Task: estimate the r2SCAN meta-GGA result for RbMg2Mn2As3 (P4mm, tetragonal).
Answer: calculated direct gap Eg^dir 0.96 eV

Q: What does r2SCAN meta-GGA give for vlasovite (Na2ZrSi4O11) (C2/c, monoclinic)?
A: The mass density is 2.99 g/cc, the signed distance to the hull of all other phases (positive above) is -5 meV atom⁻¹ and the atomization energy per atom is 6.22 eV per atom.
In the lab, Na2ZrSi4O11 (C2/c) shows a density of 2.97 g/cm³ (vlasovite).

Task: estimate the HSE06 hybrid DFT result for MgTeO4 (P21/c).
Answer: calculated direct gap Eg^dir 3.30 eV

Q: What does r2SCAN meta-GGA give for SrRuZnP2 (P4/nmm, tetragonal)?
A: The bulk modulus is 79 GPa.

Task: estimate the HSE06 hybrid DFT result for Cd(OH)2 (Pna21, orthorhombic).
Answer: calculated direct gap Eg^dir 3.40 eV

Task: estimate the DFT (PBE) result for Li2MnF4 (I4/mmm).
Answer: mean atomic volume 11 Å³/atom

Task: estimate the HSE06 hybrid DFT result for hexagonal LiSrPO4 (P63).
Answer: mean atomic volume 13 Å³/atom

Q: What does HSEsol give for RbHgSb (P-6m2)?
A: The heat of formation is -0.4 eV per atom.